We ran r2SCAN meta-GGA on Hf2TaN (space group #65) (with the lattice vectors of Hf2ZrN) and found that its calculated band gap Eg is 0.00 eV.